When a neutral missing Sn atom (v_Sn) in MgAgSn in I4/mmm (30-site supercell, all Δμ = 0 relative to the elemental phases) is calculated with HSE (remark: doubtful: it includes the strain energy of another functional's geometry), the defect formation energy is 0.57 eV.
When Cs2Ni3S4 in Fmmm is calculated with HISS, the theoretical band gap is 2.95 eV.
When substitutional Br on the O site (Br_O) in MgAl2O4 in I4_1/amd (on 1 of 16 sublattice sites) is calculated with MACE-MPA-0 (machine-learned potential), the substitution energy is 6.85 eV.
We ran SCAN+rVV10 on a neutral O vacancy (site 5 of 5) in NiSe2V2O10 in P-1 (30-atom cell) and found that its net spin moment of the cell is 6 μB and its largest spin moment on one atom is 1.673 μB.
We ran r2SCAN+rVV10 on CsLiPbSe2 in C2/m and found that its volume is 33.7 Å³/atom.
When Y8C2BiSb3 in Amm2 is calculated with GGA-PBEsol, the volume is 25.1 Å³/atom.
When TaAu5 in C2/m is calculated with GGA-PBEsol (remark: without LO-TO splitting), the top optical phonon is 161 cm-1.
When a neutral missing Ga atom (v_Ga) (site 1 of 2) in Ga4Al3As7 in C2 (56-site supercell, all Δμ = 0 relative to the elemental phases) is calculated with r²SCAN (remark: doubtful), the defect formation energy is 4.11 eV.
We ran HISS on the TiRuSi (100) surface in Pnma (thickness t = 12.1 Å) and found that its density of states within about 0.2 eV of the Fermi level is 0.470 states/eV per atom.
When the NbNi2Si2 (100) surface in I4/mmm (thickness t = 7.2 Å) is calculated with PET-OMat-S (machine-learned potential), the surface energy is 2.24 J/m2.
When Re substituting for Al (6-fold site) in Cu2Al3 in P-3m1 (1 in 18) is calculated with r2SCAN+SOC, the density of states within about 0.4 eV of the Fermi level is 0.308 states/eV per atom.
When the CoAg (10-10) surface in P-3m1 (thickness t = 9.3 Å) is calculated with HSE, the density of states within about 0.2 eV of the Fermi level is 0.302 states/eV per atom, the spin polarisation near the Fermi level is -23.11 % and the largest spin moment on one atom is 2.127 μB.
When the NaLi2LaP2 (11-20) surface in P-3m1 (thickness t = 4.3 Å) is calculated with HSE, the mean distance to the nearest neighbour is 2.604 Å, the distance between the film's outermost nuclei is 3.119 Å and the shortest distance between two atoms is 2.492 Å.
We ran r²SCAN on TiNi3Si8 in R-3m and found that its density of states within about 0.4 eV of the Fermi level is 0.355 states/eV per atom.
We ran HSE on Sc4PtZn2Ga in R-3m and found that its density of states within about 0.4 eV of the Fermi level is 0.386 states/eV per atom.
We ran DFT-LDA on CoNiCu2 in P-6m2 and found that its density of states within about 0.2 eV of the Fermi level is 1.026 states/eV per atom, its mean Fermi velocity is 2.836 10⁵ m/s, its spin polarisation near the Fermi level is -52.06 % and its largest spin moment on one atom is 1.548 μB.